crystal & space group & method & remark & energy of mixing from TiAlN2 and InAlN2 in the P3m1 structure [meV/atom] \\
\hline
Ti$_{3}$InAl$_{4}$N$_{8}$ & P3m1, #156 & mBEEF & doubtful: it includes the strain energy of another functional's geometry & 27.67 \\